Computed values

| compound | symmetry | system | functional | biaxial modulus in the linear elastic regime [GPa] |
|---|---|---|---|---|
| cubic CoSi2 | Fm-3m, cubic | CaF2 prototype, biaxial strain εxx = εyy > 0 with σzz = 0, z normal to (111) | r²SCAN | 367 |
| cubic Rh | Fm-3m, cubic | isotropic in-plane tensile strain, (100) orientation, out-of-plane lattice spacing optimized | r²SCAN | 476 |
| TiN | Fm-3m | in biaxial tension in (100), equal strains in the plane, free along its normal | r²SCAN | 705 |